We ran DFT-PBEsol on C substituting for As (site 2 of 2) in InGa2P2As (P3m1) (1 in 6) (remark: doubtful) and found that its substitution energy is 2.72 eV.

We ran hybrid DFT (HSE06) on Ca substituting for Cd in Cu2CdSnTe4 (I-42m) (1 in 4) and found that its substitution energy is -1.67 eV.

When Pb substituting for Cu in Ba2Cu2SSe2 (C2/m) (1 in 8) is calculated with r2SCAN+rVV10 (remark: doubtful: it includes the strain energy of another functional's geometry), the substitution energy is 1.13 eV.

When an Al substitutional on Si (Al(Si)) in Cu2CaBaSi2 (P-3m1) (sublattice concentration 1/8) is calculated with AM05 (remark: doubtful: it includes the strain energy of another functional's geometry), the substitution energy is 0.83 eV.

We ran DFT-PBEsol on a Fe substitutional on Co (Fe(Co)) in Al9Co2Sr (P6/mmm) (sublattice concentration 1/4) and found that its substitution energy is 0.51 eV.

We ran PET-OMat-S (machine-learned potential) on a B substitutional on S (B(S)) in a sheet of CoTeS (sublattice concentration 1/12) and found that its substitution energy is 2.03 eV.

We ran hybrid DFT (HSE06) on Cu substituting for Mo (10-fold site) in MoAl4 (Cm) (1 in 6) and found that its substitution energy is 1.85 eV.

When a Zr substitutional on Ti (Zr(Ti)) (3-fold site) in ZnTi3C2 (P6_3/mmc) (sublattice concentration 1/24) is calculated with DFT (r2SCAN), the substitution energy is 0.28 eV.

We ran OFR2 on P substituting for Si in Sc2SiTe (R-3m) (1 in 7) (remark: doubtful: it includes the strain energy of another functional's geometry) and found that its substitution energy is -2.08 eV.

When S substituting for Br in ThBrCl (P21/m) (1 in 8) is calculated with r2SCAN+D3(BJ), the substitution energy is 0.05 eV.

We ran PET-OMat-S (machine-learned potential) on a Sb substitutional on Bi (Sb(Bi)) in BiGaPt5 (P4/mmm) (sublattice concentration 1/4) and found that its substitution energy is -0.72 eV.

When Pb substituting for Ge in MgAg2GeS4 (I-4) (1 in 5) is calculated with hybrid DFT (HSE06) (remark: doubtful: it includes the strain energy of another functional's geometry), the substitution energy is 1.24 eV.